Computed values

F-decorated O vacancy near the interface of amorphous ZrO2 on amorphous Al2O3, 1.9 Å deep in a-Al2O3, measured from interface 1 by DFT-r2SCAN (remark: one site in one model; includes a wider rearrangement of the stack; not checked against measurements) -> binding energy of F relative to a free F atom (positive if bound), charge state +1 before and after binding 7.71 eV, dissociation energy for release of a free F atom, EF = E_CBM of a-ZrO2 6.17 eV
an N dangling bond (backed by three Ga) with added F near the interface of Si3N4 on the polar faces of GaN, 1.1 Å into the GaN from interface 2, the N face, (000-1), of GaN against Si3N4 by HISS (remark: one site in one model; the site was built around H, so may be tight; a lower structure may be missing; the passivant doesn't stay bonded at the defect; the defect moves or rebonds away from this site; its depth differs with its charge; not checked against measurements) -> binding energy of F relative to a free F atom (positive if bound), charge state -1 before and after binding 3.25 eV, binding energy with respect to free atomic fluorine for a mid-gap Fermi level in GaN (positive means favourable) 3.25 eV, BE w.r.t. free F atom (positive = bound, EF at GaN CB edge) 5.13 eV
an N dangling bond (backed by two Si and one Ga) with added F near the interface of Si3N4 on the polar faces of Al0.25Ga0.75N, 1.4 Å into the amorphous Si3N4 from interface 1, the metal face, (0001), of Al0.25Ga0.75N against Si3N4 by DFT-r2SCAN (remark: one site in one model; the site was built around H, so may be tight; a lower structure may be missing; the passivant doesn't stay bonded at the defect; the defect moves or rebonds away from this site; not checked against measurements) -> binding energy of F relative to a free F atom (positive if bound), charge state -1 before and after binding 2.19 eV, binding energy with respect to free atomic fluorine for a mid-gap Fermi level in Al0.25Ga0.75N (positive means favourable) 2.19 eV, BE w.r.t. free F atom (positive = bound, EF at Al0.25Ga0.75N CB edge) 2.87 eV
defect complex of C_O and F near the interface of amorphous SiO2 on amorphous InGaZnO4, 4.0 Å deep in a-InGaZnO4, measured from interface 1 by DFT-r2SCAN (remark: one site in one model; includes a wider rearrangement of the stack; an unsure charge correction; not checked against measurements) -> binding energy of F relative to a free F atom (positive if bound), charge state +5 before and after binding 6.43 eV, binding energy Eb referenced to an isolated F atom, positive for a bound state, for the Fermi level at the valence band maximum of amorphous InGaZnO4 3.42 eV, binding energy of F relative to a free F atom (positive if bound), Fermi level at midgap of amorphous InGaZnO4 4.18 eV, dissociation energy for release of a free F atom, EF = E_CBM of a-InGaZnO4 4.74 eV
dangling bond on twofold Si-coordinated N with F added near the Si3N4/Si(001) interface, 4.4 Å deep in a-Si3N4, measured from interface 1 by HISS (remark: one site in one model; the site was built around H, so may be tight; a lower structure may be missing; not checked against measurements) -> binding energy of F relative to a free F atom (positive if bound), charge state 0 before and after binding 2.23 eV, binding energy Eb with respect to a free F atom (EF at the Si VBM, Eb > 0 if bound) 2.23 eV, binding energy referenced to a single F atom in vacuum (Fermi level midway between the Si VBM and CBM, positive for exothermic binding) 1.63 eV, binding energy referenced to a single F atom in vacuum (n-type limit with EF at the Si CBM, positive for exothermic binding) 0.92 eV
(V_O + F) near the interface of GaN(0001) with overlying Al2O3, depth 4.8 Å in a-Al2O3 from interface 1 with the Ga face (0001) of GaN by DFT-r2SCAN (remark: one site in one model; a lower state of another sort isn't counted; a lower structure may be missing; not checked against measurements) -> F binding energy Eb (free-atom reference, EF at the GaN VBM, positive = bound) 5.63 eV, binding energy with respect to free atomic fluorine for a mid-gap Fermi level in GaN (positive means favourable) 6.82 eV
C on O's site with added F near the interface of amorphous HfO2 on amorphous InGaZnO4, 3.1 Å into the amorphous InGaZnO4 from interface 1 by DFT-HSE06 (remark: one site in one model; includes a wider rearrangement of the stack; its depth differs with its charge; not checked against measurements) -> binding energy of F relative to a free F atom (positive if bound), charge state +3 before and after binding 3.37 eV